First-principles data

HSE06 (partly with r2SCAN force constants) + T-matrix gives K_{Si} in 3C-SiC (charge +1, 2 unpaired electrons) (remark: not checked against measurements; the defect's scattering is probably a little low; a charged defect's resonance can depend on the cell's size; leaves out scattering by the defect's spin or reorientation) a lowest resonant phonon-scattering frequency, sharp or broad, from the scattering phase shifts of 4.7 THz.